{"formula": "Br3 Li1 Pb1", "sg": "P21/m", "xc": "RS-DDH", "calculated electronic band gap [eV]": 4.68}
{"formula": "Hf1 Ru1 Zn1 Zr1", "sg": "I4/mmm", "case": "using the HfNbRuZn cell parameters", "xc": "r²SCAN", "calculated electronic band gap [eV]": 0.00}
{"formula": "As1 Cl3 F1 Rb1", "sg": "P1", "case": "(001) plane strained biaxially by -4.5%", "xc": "PBEsol", "remark": "without LO-TO splitting", "ω_max(Γ) [cm-1]": 597}
{"formula": "Y3PdAg2", "sg": "P-3m1", "xc": "HSE06", "bulk modulus B_0 [GPa]": 74}
{"formula": "Ba1 P1 Ru1", "sg": "P4/nmm", "xc": "r²SCAN", "remark": "without LO-TO splitting", "ω_max(Γ) [cm-1]": 370}
{"formula": "Cd3 Mg2 S4 Te1", "sg": "R3m", "xc": "PET-MAD-S 1.6 (machine-learned potential)", "lowest q = 0 optical phonon frequency ν_opt (minus sign if imaginary) [cm-1]": 30.25, "orientation-averaged phonon thermal conductivity at 300 K [W m-1 K-1]": 6.746, "lattice thermal conductivity perpendicular to the c axis at 300 K [W m-1 K-1]": 7.882, "c-axis κ_lat at 300 K [W m-1 K-1]": 4.474, "mean κ_lat of the monoisotopic crystal at T = 300 K [W m-1 K-1]": 6.968}
{"formula": "Al1 O4 W1", "sg": "C2/m", "case": "+2% biaxial strain parallel to (001), zero out-of-plane strain", "xc": "r²SCAN", "⟨σ_∥⟩ (tension positive) [GPa]": 11.42}
{"formula": "Ge3Sn", "sg": "P3m1", "xc": "PET-OMAD-S (machine-learned potential)", "formation energy [eV per atom]": 0.07}